Calculated properties

| crystal | symmetry | method | remark | r2SCAN adsorption energy of H relative to that of OH [eV] |
|---|---|---|---|---|
| HfPt6Sn | P4/mmm | r2SCAN | +0.28 eV on another face | -0.66 |